We ran rev-vdW-DF2 on an ordered monolayer of the thiol C4H10S (R-SH → RS* + H*, R = butyl, H* on a surface anion) on clean monoclinic HfO2(001) (Γ = 3.79 molecules nm⁻², 1/cell) and found that its number of gauche torsions along the tails, N_g is 0 per cell, its mean molecule–substrate bond count is 2 per molecule and its average distance from the adsorbate's S to the surface Hf atoms it is bonded to is 2.79 angstrom.

We ran HSE06 on a tin–vacancy defect pair (SnSi–VSi) in silicon-I (charge -1, spin 1/2, about C2h symmetry, nucleus: Si with 4 Si at 2.35 to 2.36 Å, 3.9 Å from the atom with the most spin, mean of 4 alike) (remark: sensitive to the k-mesh) and found that its net unpaired spin inside the atomic Voronoi polyhedron is 0.016 electrons, its site-projected net spin of s character (PAW sphere) is 0.001 electrons, its PAW-sphere p spin population of the atom is 0.007 electrons and its d contribution to the site's PAW-sphere spin magnetisation is 0.001 electrons.

We ran rev-vdW-DF2//r2SCAN+rVV10 on the etch step (*N)2(*NH)Si(NH2) + H2O(g) → (*N)2Si(NH2)(OH)···*NH2 (H2O adding across the Si-N back bond (to *NH)) on beta-Si3N4 (0001) surface bearing 6.0 NH2 and 6.0 NH per nm² (surface unit cell of 1.50 nm²) (remark: r2SCAN+rVV10 missed its lab check on barriers) and found that its E_a from the adsorbed state is 1.89 eV, its transition state energy with respect to the separated reactants is 1.49 eV and its energy barrier for the back reaction is 0.53 eV.

When a carbon–nitrogen defect pair (C_i–N_i) in 4H-silicon carbide (P6_3mc) (4H polytype, +1 charge state, Si site with 4 C neighbors at 1.89–1.90 Å and C site with 4 Si neighbors at 1.88–1.90 Å) is calculated with r2SCAN, the net atomic charge from Bader analysis for one C atom 0.8 Å from the center of the defect is -0.49 e, the net atomic charge from Bader analysis for one C atom 1.1 Å from the center of the defect is -0.80 e, the net atomic charge from Bader analysis for one Si atom 1.4 Å from the center of the defect is 2.82 e, the net atomic charge from Bader analysis for one Si atom 2.5 Å from the center of the defect is 2.80 e, the average net Bader charge of 2 silicon atoms at a distance of 2.6 Å from the defect centre is 2.78 e and the net atomic charge from Bader analysis for one C atom 2.6 Å from the center of the defect is -1.86 e.

When an aluminum–nitrogen defect pair (AlSi–NO) in α-quartz silica (charge +1, spin 1/2, about C1 symmetry, nucleus: O with 1 N at 1.34 Å and 1 Si at 1.73 Å, 1.34 Å from the atom with the most spin) is calculated with r2SCAN on HSE06 geometries, the ¹⁷O quadrupolar coupling constant C_Q is -13.2 MHz and the net unpaired spin inside the atomic Voronoi polyhedron is 0.262 electrons.

We ran LAK ΔSCF on r2SCAN geometries on a Zn atom (with a share of the trapped electrons; neighbours O at 1.96, 1.98 and 2.03 Å; nearest metal Ga at 2.52 Å; 1.53 Å from the defect) at an O vacancy (charge 0; the missing O was bonded to 1 Ga and 3 Zn; nearest metals Zn at 1.5 Å, Ga at 1.5 Å, Zn at 2.0 Å, Zn at 2.3 Å and Zn at 3.4 Å) in amorphous In-Ga-Zn-O (In:Ga:Zn = 1:3:6) (remark: not checked against measurements; a learned potential made the glass) and found that its Zn 2p binding energy relative to the average for zinc in the defect-free film is -0.12 eV.

When a slab model of the orthorhombic Pca21 ZrO2 (011) surface (free-standing, 8 cation layers) (c as the polar axis, unpassivated, surface polarity assigned as cleaved) is calculated with PBEsol on r2SCAN+rVV10 geometries (remark: not checked against measurements; the film left that phase as it relaxed, and what it became depends on the search), the slab energy in excess of the bulk crystal divided by the total area of both surfaces is 1.186 J/m2, the excess energy over the monoclinic bulk crystal (space group P21/c) is 402.4 meV per cation and the vacuum level difference between the polar faces (positive minus negative) is 0.00 eV.

When Li on Ga's site in wurtzite GaN (P63mc) (charge +1, spin 3/2, about Cs symmetry, nucleus: Ga with 4 N at 1.92 to 1.96 Å, 3.84 Å from the atom with the most spin, mean of 3 alike) is calculated with PBEsol on HSE06 geometries (remark: a lower, rearranged state exists; the ground state is unsure), the e²qQ/h for ⁶⁹Ga is -10.4 MHz and the net unpaired spin inside the atomic Voronoi polyhedron is 0.002 electrons.

When the dissociation of adsorbed HCN into adsorbed CH and N on F-precovered Ru(0001) (7.9 F atoms per nm²) (1.02 nm² surface supercell) is calculated with RPBE//rev-vdW-DF2 (remark: the layer rearranges into a higher form than its reference, and a lower one may exist; the barrier may be too low, as DFT didn't follow the whole path), the activation energy from the adsorbed reactant is 0.91 eV, the reverse activation barrier from the separately adsorbed products is 2.18 eV and the change in apparent activation energy relative to the clean surface, both measured from the gas phase is 1.22 eV.

When the migration of the cyclic ligand from Co(cyclo[C(CHCH3)CHCHCHCH])* onto the Al/Co-terminated CoAl(110) surface, leaving a bare Co adatom is calculated with rev-vdW-DF2 (remark: this method puts whole depositions too far uphill; the program warned about an electronic state), the reaction energy with each species adsorbed separately is 0.50 eV.

We ran rev-vdW-DF2 on an ordered monolayer of the thiol C2H6S (R-SH → RS* + ½ H2, R = ethyl) on adsorbate-free Ta(110) surface (Γ = 5.21 molecules nm⁻², 2/cell) (remark: not checked against measurements) and found that its SAM formation energy per molecule vs the unfunctionalized surface and gas-phase precursor (negative if exothermic) is -2.74 eV, its areal reaction energy ΔE/A (uncoated surface and gas as reference, ΔE < 0 favorable) is -14.3 eV/nm² and its work function of the unfunctionalized surface is 5.01 eV.

When the reaction TiCl3* + F* + SiCl4(g) → TiCl4* + SiFCl3(g) at a top Ti atom (originally bonded to 4 O and 2 F) on anatase TiO2(101) fluorinated to 10.3 F per nm² (surface unit cell of 1.16 nm²) is calculated with HSE06-D3(BJ)//r2SCAN+rVV10 (remark: not checked against measurements; a state may be metastable), the reaction energy for uptake of the ligand is -0.29 eV.

We ran harmonic transition-state theory on rev-vdW-DF2 on cyclo[C(CH2CH3)(SiCl)CHCHCHCH]* -> cyclo[C(CH2CH3)(Si)CHCHCHCH]* + Cl* on Si-terminated NiSi2(111) (remark: this method missed its lab check on barriers) and found that its log10 k_f(200 °C) in s⁻¹ is 4.1, its log10 k_f(300 °C) in s⁻¹ is 5.9, its log10 k_f(400 °C) in s⁻¹ is 7.1 and its lg(k_rev/s⁻¹) at 300 °C, site-normalised, unit coverages is 5.0.

When the electron-induced ion-pair dissociation of gaseous ZnCl(NiPr2) into the ZnCl⁻ anion and a rearranged NiPr2⁺ cation is calculated with PBE0-D3(BJ)//ωB97X-D3(BJ) (remark: not checked against measurements), the thermochemical reaction threshold ΔE(0 K) is 5.98 eV.

We ran RPBE//rev-vdW-DF2 on the reaction Si2* → 2 Si* on Si-terminated Mo3Si(110) and found that its activation energy from the adsorbed reactant is 0.45 eV.

We ran B3LYP-D4/C-PCM on the third transition state in the aqueous cleavage of the Sn-O bond of Sn(OH)3-OSi(OH)3 (a cluster model of a silicate of Sn) by HF2⁻ (3 further explicit waters, etchant at 1 mol/L, a path on which the metal first binds the new group; at this point: 2 H transfers) and found that its Sn-O bond distance (bond to the leaving group) is 2.173 angstrom and its imaginary frequency (absolute value) is 635 cm-1.

We ran r2SCAN with spin–orbit coupling + Boltzmann transport with a constant mean free path on lanthanum molybdenum sulfide (R-3) (DFT-r2SCAN optimised crystal structure) (remark: not checked against measurements) and found that its Δρ_⊥/ρ_0 (orbital, averaged over three axes, Bλ = 100 T·nm) is 1.1 %, its Δρ_⊥/ρ_0 (orbital, averaged over three axes, Bλ = 1000 T·nm) is 33 %, its longitudinal orbital MR ratio [ρ(B) − ρ(0)]/ρ(0) at Bℓ = 100 T nm, three-axis mean is 0.48 % and its longitudinal orbital MR ratio [ρ(B) − ρ(0)]/ρ(0) at Bℓ = 1000 T nm, three-axis mean is 18 %.

We ran PBEsol on substitutional chromium on the aluminum site (CrAl) in scandium trialuminide (Pm-3m) and found that its on-site magnetic moment of the Cr point defect, component along the net moment of the supercell is 2.91 Bohr magnetons.

When a surface Ir atom (bonded to O and 9 Ir, and to O of the adsorbate; 1.2 Å below the adsorbate-free surface's top heavy atom; one of 3 alike) beside reacted N2O (split into N2 (on Ir) and O (on Ir)) on p(2×2)-O/Ir(111) (0.25 ML, fcc hollow) (areal coverage of 0.98 per square nanometer) is calculated with RPBE ΔSCF on r2SCAN+rVV10 geometries (remark: other products may be lower), the binding energy of the Ir 4f7/2 photoemission line (zero at the Fermi level, calibrated using one measured line) is 61.06 eV and the ΔBE(Ir 4f7/2) vs. the substrate peak is 0.26 eV.

We ran ωB97M-V/SMD//B3LYP-D4 on the first intermediate in the aqueous cleavage of the Si-O bond of Si(OSiH3)(OH)2-OSiH3 (a cluster model of SiO2) by HF with H3O⁺ (3 further explicit waters, etchant at 1 mol/L, its parts already together, associative path; at this point: adduct) and found that its Wiberg bond index of the Si–O bond to the leaving group is 0.70, its intrinsic atomic orbital (IAO) charge on the Si center is 1.93 e, its IAO partial charge of the leaving oxygen atom is -1.02 e and its Wiberg bond index (WBI) for the new Si-F bond is 0.51.

When the B step edge (close-packed, triangular microfacet) on the (111) face of cobalt disilicide (fluorite structure, unreconstructed, terrace ending in a whole Si-Co-Si layer, one layer high, from the vicinal (221) surface with terraces 10.8 Å wide, second lowest-energy edge termination in PBEsol at midway chemical potentials, whose least coordinated atom is Si with 4 neighbours, with 1 more Si atom per period than the crystal and its terraces would have, for the Co atom with 7 neighbours within 2.76 Å) is calculated with PBEsol, the outward relaxation perpendicular to the vicinal surface relative to the bulk-terminated position is 0.00 angstrom, the average relative bond-length change Δd/d_bulk is -0.3 % and the ε_d − E_F (occupied states only) is -2.18 eV.

We ran transition-state theory on rev-vdW-DF2//r2SCAN+rVV10 (no better than guessing on published processes) on the initial uptake of bis(ethylcyclopentadienyl)ruthenium after the inhibitor thiophene (100 Pa; a layer with a one-molecule gap in each cell wherever it stays) on bare TiN(100) compared with a-Si3N4 terminated by 4.3 NH2 and 4.3 NH groups per nm² (precursor partial pressure 10 Pa) (remark: this method missed its lab check on sticking probabilities; first steps on ideal surfaces, not a film's selectivity; one patch of a glass that a learned potential made; the limits are for a further step that takes 1 s or no time; the slab has a lower form; this approach missed its lab check on selectivity) and found that its log₁₀ of uptake rate on TiN(100) over Si3N4 (lower limit, 150 °C) is 14.8, its log₁₀ of uptake rate on TiN(100) over Si3N4 (lower limit, 250 °C) is 12.1, its log₁₀ of uptake rate on TiN(100) over Si3N4 (lower limit, 350 °C) is 10.2, its upper bound of the log10 uptake-rate ratio of TiN(100) to Si3N4 at 150 °C is 18.7, its upper bound of the log10 uptake-rate ratio of TiN(100) to Si3N4 at 250 °C is 15.2 and its upper bound of the log10 uptake-rate ratio of TiN(100) to Si3N4 at 350 °C is 12.9.

We ran transition-state theory on HSE06-D3(BJ)//r2SCAN+rVV10 on the reaction O-H* + HfCl4 → O-HfCl3* + HCl (first ligand exchange) on a-InGaZnO4 surface, OH coverage 6.9 nm⁻² (surface cell area 1.16 nm²) (remark: r2SCAN+rVV10 missed its lab check on barriers; a more strongly bound state lies off this path; one patch of a glass that a learned potential made; the products lie above the transition state) and found that its lg(k/s⁻¹), adsorbed state → TS, at 100 °C is -0.5, its lg(k/s⁻¹), adsorbed state → TS, at 200 °C is 2.4, its lg(k/s⁻¹), adsorbed state → TS, at 300 °C is 4.2 and its lg(k/s⁻¹), adsorbed state → TS, at 400 °C is 5.5.

We ran HSE06 on r2SCAN geometries on an O atom (bonded to 2 In, 1 Ga and 1 Zn; 3.24 Å from the defect) at interstitial H (charge +1; as a hydroxyl; nearest metals Zn at 2.6 Å, In at 2.6 Å, In at 2.6 Å, Zn at 3.0 Å and Ga at 3.0 Å) in amorphous In-Ga-Zn oxide (In:Ga:Zn = 2:1:1) (remark: such values missed their lab check; a learned potential made the glass) and found that its C_Q (e²qQ/h) of ¹⁷O is -3.92 MHz.